First-principles data

| Compound | Space group | System | Theory | Remark | Result |
|---|---|---|---|---|---|
| bixbyite In2O3 | Ia-3 | Ga on In's site next to interstitial F, charge 0, spin 1/2, on the In site with 6 O at a mean 2.18 Å, about C1 symmetry, nucleus: In with 6 O at 2.13 to 2.24 Å, 3.47 Å from the atom with the most spin | DD-PBE0 on HSE06 geometries | the isotropic part lacks core polarization | Fermi contact hyperfine parameter a of ¹¹⁵In -17.2 MHz; b(¹¹⁵In) (A∥ = a + 2b) -0.54 MHz |
| Sb_Si near the Si4O5N2/Si(001) interface | - | layer: amorphous Si4O5N2, distance from interface 2: 1.2 Å, bonded atoms: 1 N + 3 O | hybrid DFT (HSE06) | one site in one model | net spin moment, q = 0 1 μ_B; length of the shortest bond formed by the Sb atom, with O, charge state 0 2.033 angstrom; IAO charge of the Sb atom, charge state 0 0.94 e; largest Hirshfeld-projected spin on any one atom, an Sb atom, charge state 0 0.27 μ_B |
| Ni | Fm-3m | free-standing 1 nm diameter [100] nanowire, 26 atoms per repeat, 300 K, current along the wire | r2SCAN on rescaled PBEsol geometries | not checked against measurements; a lower magnetic state may have been missed | ballistic conductance for a Fermi level shift of -0.2 eV 12.3 G₀; ballistic conductance for a Fermi level shift of -0.1 eV 10.7 G₀; ballistic conductance for a Fermi level shift of +0.1 eV 10.9 G₀; ballistic conductance for a Fermi level shift of +0.2 eV 11.2 G₀ |
| the gas-phase ligand exchange ZrHCl3 + BH3 → ZrH2Cl2 + BH2Cl | - | - | collision-limit rate theory on CCSD(T)//ωB97X-D3(BJ) | not checked against measurements; no saddle was found, and the real rate may be far lower; the pair may be trapped as a complex | log10 of the upper-bound bimolecular rate constant in cm³/(molecule·s) at 100 °C (high-pressure limit) -25.0; log10 of the upper-bound bimolecular rate constant in cm³/(molecule·s) at 200 °C (high-pressure limit) -21.4; log10 of the upper-bound bimolecular rate constant in cm³/(molecule·s) at 300 °C (high-pressure limit) -19.1; log10 of the upper-bound bimolecular rate constant in cm³/(molecule·s) at 400 °C (high-pressure limit) -17.4 |